{"formula": "CrFe₄Co", "sg": "F-43m, No. 216", "xc": "r2SCAN+rVV10", "formation energy from the elements [eV per atom]": 0.35}